DFT results

crystal & space group & case & theory & result \\
\hline
In2CuO4 & I4/mmm & - & optB86b-vdW & density of states within about 0.2 eV of the Fermi level 0.213 states/eV per atom \\
dihafnium silicide (Hf2Si) & I4/mcm & ε_[110] = +2%, uniaxial & DFT (PBEsol) & density of states within about 0.2 eV of the Fermi level 0.401 states/eV per atom; energy relative to the unstrained cell 5.117 meV/atom; uniaxial stress, positive in tension 4.487 GPa \\